First-principles data

Task: estimate the r2SCAN meta-GGA result for NbSiO4 (I41/amd).
Answer: density 4.80 g/cm³, energy above competing phases 101 meV/atom and cohesive energy 6.55 eV/atom

Q: What does r2SCAN+rVV10 give for triclinic ScSnSbS5 (P-1, no. 2)?
A: The volume is 23.8 Å³ per atom.